DFT results

Compound, Symmetry, System, Method, Remark, Formation enthalpy [eV]
SrCa3Zn8, P3m1, "neutral Zn vacancy (site 1 of 4), 36-atom cell, from the pure elements", vdW-DF3-opt1, doubtful: it includes the strain energy of another functional's geometry, 1.5
ScCu6O8, "Fm-3m, cubic", "neutral vacant oxygen site, 30-atom cell, from the pure elements", r2SCAN, -, 2.3
Ba2Au6Ge3, "P31m, trigonal", "neutral vacant germanium site, 33-atom cell, from the pure elements", r2SCAN, -, 0.4
In2Ga4Te5Se, -, "neutral selenium-on-tellurium antisite (site 5 of 5) in a sheet, 36-atom cell, from the pure elements", r²SCAN+SOC, doubtful: it includes the strain energy of another functional's geometry, -0.4
Hf5TaRu6, "Immm, orthorhombic", "neutral ruthenium-on-hafnium antisite (site 2 of 3), 24-atom cell, from the pure elements", r2SCAN, -, 2.7
YSc7N8, Fm-3m, "neutral Y-on-Sc antisite (site 1 of 2), 32-atom cell, from the pure elements", HSE06, -, 0.9
ordered Ag3In0.5Al0.5, "R-3, rhombohedral", "neutral indium self-interstitial, 32-atom cell, from the pure elements", r²SCAN+SOC, -, 0.1
Li2PdBr6, "P-31m, trigonal", "neutral interstitial hydrogen atom, 27-atom cell, from the pure elements", rVV10, doubtful, 0.2
LaY3O6, "R3, rhombohedral", "neutral vacant yttrium site (site 1 of 3), 30-atom cell, from the pure elements", r²SCAN+D3(BJ)-ATM, -, 14.5
La8AsTe4S3, "R-3m, rhombohedral", "neutral vacant lanthanum site (next to 1 As, 2 S and 3 Te), 32-atom cell, from the pure elements", PBEsol, -, 2.9
InGa5P6, "Pmm2, orthorhombic", "neutral vacant phosphorus site (site 1 of 4), 24-atom cell, from the pure elements", r2SCAN, -, 3.9
HfIr3B4, P-3, "neutral Hf vacancy, 48-atom cell, from the pure elements", HSE06, doubtful: it includes the strain energy of another functional's geometry, 2.7